At the PBEsol level, PaSb in Fm-3m shows a net magnetic moment μ of 0.00 μB per atom.